First-principles data

crystal & space group & system & theory & result \\
\hline
Sr2ZrBiO6 & P2_1/c & +1.5% [010] uniaxial strain & MACE-MPA-0 (machine-learned potential) & strain energy 1.578 meV per atom; uniaxial stress (+ tensile, − compressive) 2.234 GPa \\
Ti3Ni2Zn & P4/mmm & strained +0.75% in shear between [001] and [110] & PET-OMat-S (machine-learned potential) & strain energy 0.141 meV per atom; shear component of the stress tensor 0.413 GPa \\
tetragonal tungsten trioxide & P4/nmm & strained +2.25% in shear between [100] and [001] & MACE-MPA-0 (machine-learned potential) & strain energy 1.402 meV per atom; shear component of the stress tensor 1.375 GPa \\
Ca3SiO & Pnma & -1.5% [100] uniaxial strain & r²SCAN & strain energy 2.023 meV per atom; uniaxial stress (+ tensile, − compressive) -1.971 GPa \\